[LDA, for one domain at 0 K] lithium tetraiodoindate (LiInI4) (I-4, tetragonal): absolute value of the piezoelectric charge constant d_33 along the c axis = 0.0 pC/N
[r²SCAN, for one domain at 0 K] CaLaNSe (R3m, rhombohedral): absolute value of the piezoelectric charge constant d_33 along the c axis = 0.2 pC/N
[r²SCAN+rVV10, for one domain at 0 K] Li2SiS3 (Cmc2_1, orthorhombic): absolute value of the piezoelectric charge constant d_33 along the c axis = 7.0 pC/N
[r²SCAN+rVV10, for one domain at 0 K] Li2TeO3 (Cmc21): absolute value of the piezoelectric charge constant d_33 along the c axis = 66.0 pC/N
[r²SCAN, for one domain at 0 K] CsNbMoO6 (P4_1, tetragonal): absolute value of the piezoelectric charge constant d_33 along the c axis = 30.1 pC/N
[r²SCAN, for one domain at 0 K] sodium hydrogen phosphoramidate (NaPO3NH3) (P6_3, hexagonal): absolute value of the piezoelectric charge constant d_33 along the c axis = 8.8 pC/N
[r²SCAN, for one domain at 0 K] KBaIrH6 (F-43m, cubic): absolute value of the piezoelectric charge constant d_33 along the c axis = 0.0 pC/N
[r²SCAN, for one domain at 0 K] NaAlSiO4 (I-4, tetragonal): absolute value of the piezoelectric charge constant d_33 along the c axis = 0.0 pC/N
[r²SCAN, for one domain at 0 K] TiSnO4 (Cmm2): absolute value of the piezoelectric charge constant d_33 along the c axis = 13.4 pC/N
[r²SCAN, for one domain at 0 K] aluminum(III) oxide (Al2O3) (Pna2_1, orthorhombic): absolute value of the piezoelectric charge constant d_33 along the c axis = 3.3 pC/N
[r²SCAN, for one domain at 0 K] InGaN2 (Pna21): absolute value of the piezoelectric charge constant d_33 along the c axis = 5.0 pC/N
[a symmetry test for piezoelectricity] PbCl2-type BaBrCl (Pnma): absolute value of the piezoelectric charge constant d_33 along the c axis = 0.0 pC/N, maximum electromechanical coupling coefficient k_t² = 0.0 %, maximum longitudinal piezoelectric strain coefficient = 0.0 pC/N, piezoelectric coefficient e_33 along the direction of its maximum = 0.00 C m⁻², maximum piezoelectric voltage constant g_33 = 0 mV m/N, hydrostatic piezoelectric coefficient d_h = 0.0 pC/N
[r²SCAN, for one domain at 0 K] potassium strontium fluorocarbonate (KSr(CO3)F) (P-6m2, hexagonal): absolute value of the piezoelectric charge constant d_33 along the c axis = 0.0 pC/N
[r²SCAN, for one domain at 0 K] S2I2 (C2, monoclinic): absolute value of the piezoelectric charge constant d_33 along the c axis = 0.0 pC/N
[r²SCAN, for one domain at 0 K] RaSiO3 (Cmc2_1, orthorhombic): absolute value of the piezoelectric charge constant d_33 along the c axis = 1.5 pC/N
[r²SCAN+rVV10, for one domain at 0 K] LiZnP (P63mc): absolute value of the piezoelectric charge constant d_33 along the c axis = 3.4 pC/N
[a symmetry test for piezoelectricity] dipotassium hexafluorostannate (K2SnF6) (P-3m1, trigonal): absolute value of the piezoelectric charge constant d_33 along the c axis = 0.0 pC/N, maximum electromechanical coupling coefficient k_t² = 0.0 %, maximum longitudinal piezoelectric strain coefficient = 0.0 pC/N, piezoelectric coefficient e_33 along the direction of its maximum = 0.00 C m⁻², maximum effective transverse piezoelectric coefficient e31,f = 0.00 C m⁻², maximum piezoelectric voltage constant g_33 = 0 mV m/N
[a symmetry test for piezoelectricity] NaSCN (Pnma): absolute value of the piezoelectric charge constant d_33 along the c axis = 0.0 pC/N, maximum electromechanical coupling coefficient k_t² = 0.0 %, maximum longitudinal piezoelectric strain coefficient = 0.0 pC/N, piezoelectric coefficient e_33 along the direction of its maximum = 0.00 C m⁻², maximum effective transverse piezoelectric coefficient e31,f = 0.00 C m⁻², maximum piezoelectric voltage constant g_33 = 0 mV m/N
[r²SCAN, for one domain at 0 K] rhombohedral BaTiO3 (R3m): absolute value of the piezoelectric charge constant d_33 along the c axis = 12.8 pC/N
[r²SCAN+rVV10, for one domain at 0 K] NaLi3I4 (P3m1, trigonal): absolute value of the piezoelectric charge constant d_33 along the c axis = 10.0 pC/N
[r²SCAN, for one domain at 0 K] TiPN3 (Pmc2_1, orthorhombic): absolute value of the piezoelectric charge constant d_33 along the c axis = 4.9 pC/N
[r²SCAN, for one domain at 0 K] Li2CdSiS4 (Pmn2_1, orthorhombic): absolute value of the piezoelectric charge constant d_33 along the c axis = 6.8 pC/N
[r²SCAN, for one domain at 0 K] LN-type zinc metatitanate: absolute value of the piezoelectric charge constant d_33 along the c axis = 10.9 pC/N
[r²SCAN, for one domain at 0 K] sodium metatantalate (NaTaO3) (R3c, rhombohedral): absolute value of the piezoelectric charge constant d_33 along the c axis = 24.7 pC/N
[r²SCAN, for one domain at 0 K] NaDyTi2O6 (Pmc2_1, orthorhombic): absolute value of the piezoelectric charge constant d_33 along the c axis = 15.1 pC/N
[r²SCAN, for one domain at 0 K] KHoTi2O6 (Pmc2_1, orthorhombic): absolute value of the piezoelectric charge constant d_33 along the c axis = 17.0 pC/N
[r²SCAN, for one domain at 0 K] LuCuS2 (P3m1, trigonal): absolute value of the piezoelectric charge constant d_33 along the c axis = 0.4 pC/N
[LDA, for one domain at 0 K] MgBeI4 (I-4, tetragonal): absolute value of the piezoelectric charge constant d_33 along the c axis = 0.0 pC/N
[PBEsol, for one domain at 0 K] (H3O)MgF3 (R3, rhombohedral): absolute value of the piezoelectric charge constant d_33 along the c axis = 2.5 pC/N
[r²SCAN, for one domain at 0 K] Na2SrGeO4 (Cmc2_1, orthorhombic): absolute value of the piezoelectric charge constant d_33 along the c axis = 7.0 pC/N
[PBEsol, for one domain at 0 K] NaAlSiS4 (I-4, tetragonal): absolute value of the piezoelectric charge constant d_33 along the c axis = 0.0 pC/N
[r²SCAN, for one domain at 0 K] ZrSnO4 (Pnc2, orthorhombic): absolute value of the piezoelectric charge constant d_33 along the c axis = 3.6 pC/N